First-principles data

Compound	Symmetry	Functional	Remark	Enthalpy of formation [eV/atom]	expt.
Cl6 In1 Tl1	C2	vdW-DF-C09	-	-1.16	-
Hf1 Mg3 N6 Ti2	C2/m	PET-OMAD-S+D3(BJ) (machine-learned potential)	-	-1.63	-
Nb1 S6 Sn2	R-3	SevenNet-0 (machine-learned potential)	doubtful: it includes the strain energy of another functional's geometry	-0.57	-
Co1 Sn1 Ti1	Pnma	optPBE-vdW	doubtful: it includes the strain energy of another functional's geometry	-0.32	-
Al2 B4 Fe3 Mn1	Cm	r²SCAN	-	-0.32	-
Cd1 I6 Sn2	C2/m	r2SCAN+D3(BJ)	-	-0.83	-
S2 Sb1 Sc4 Te2	C2/m	SG4	doubtful: it includes the strain energy of another functional's geometry	-1.41	-
Co2 Hf3 Si4	C2/m	r²SCAN	-	-0.73	-
Nb1 Ru4 Ti3	P4/mmm	GGA-PBEsol	-	-0.62	-
fluorite CaF2	-	GGA-PBEsol	-	-3.96	formation enthalpy = -1225.9 kJ/mol (298 K)
Ba1 Ge2 O7 Zn2	Cmcm	LDA	doubtful: it includes the strain energy of another functional's geometry	-2.12	-
La3 N3 Pd2 Si2	I4/mmm	PET-OMAD-S (machine-learned potential)	-	-1.18	-